DFT results

| Crystal | Space group | System | Theory | Remark | Result |
|---|---|---|---|---|---|
| ScAg | - | (110)-cut slab, approximately 10 Å thick, with Li on the outermost Sc sites | PBEsol | - | electronic DOS in a window of about ±0.2 eV centered on the Fermi energy 0.542 states/eV per atom |
| pyrite-type NiAs2 | - | neutral Ni vacancy (V_Ni), 24-site supercell, μ_As at the As-rich limit | r2SCAN | doubtful: it includes the strain energy of another functional's geometry | energy of formation 2.48 eV |
| NbSSe | Pm | Bi substituting for Nb (next to 2 S and 4 Se), 25% Bi | r2SCAN | - | electronic DOS in a window of about ±0.4 eV centered on the Fermi energy 0.407 states/eV per atom |
| WMoS3Te | Pm | two-dimensional (2D) nanosheet, 1 layer thick | r²SCAN+rVV10 | doubtful | E_vac − E_CBM 4.43 eV |
| PtMoO4 | Cmmm | neutral O vacancy (V_O) (next to 1 Mo and 2 Pt), 24-site supercell, all Δμ = 0 relative to the elemental phases | PBEsol | - | energy of formation 2.22 eV |
| HfVO4 | Pc | - | PBEsol | - | calculated VBM–CBM gap 0.00 eV |
| defect chalcopyrite CdIn2Te4 | - | - | PET-OMat-S+D3(BJ) (machine-learned potential) | - | ΔHf -0.32 eV per atom |
| In5NAs4 | R3m | (11-20)-oriented surface, t_film = 8.5 Å | PBE | - | surface energy 0.29 J m-2 |